Calculated properties

perovskite-type SrTiO$_3$ in which calcium replaces 6 of the strontium atoms and hafnium replaces 6 of the titanium atoms in 8 formula units, 1 SQS cell, stress = 0 by DFT (LDA) (remark: not checked against measurements; the perovskite cell's tilts and polarity may come from its cation order) => total energy relative to the perovskite end members (0.25 SrTiO$_3$ + 0.75 CaHfO$_3$) 105.7 meV per formula unit